Ir thermal ALD (CpIr(CH2CHCHCH2)/purge/(CH₃)₂NNH₂/purge) on Ir(111), doses: 10 Pa for 2 s then 100 Pa for 10 s, with 5 s purges by a mean-field microkinetic model on r2SCAN+rVV10//rev-vdW-DF2 (worse than guessing on published processes) (remark: this model missed its lab check; the model has no sink for the precursor's carbon, so any that stays limits growth; no growth of Ir, with solid C favoured; that may be false, as this functional puts deposition too far uphill) => net Ir deposition per ALD cycle at 100 °C 0.00 atoms/nm², net Ir deposition per ALD cycle at 200 °C 0.00 atoms/nm², net Ir deposition per ALD cycle at 300 °C 0.00 atoms/nm², net Ir deposition per ALD cycle at 400 °C 0.044 atoms/nm²